{"compound": "W at the bcc Mo Σ13 (431)[-111] symmetric tilt boundary", "system": "one Mo atom replaced by solute per 1.01 nm² of GB, 3.5 Å from the boundary plane", "method": "r2SCAN", "remark": "this method missed its lab check", "energy of the segregated solute minus that of the solute on a substitutional site in bulk Mo [eV]": 0.02}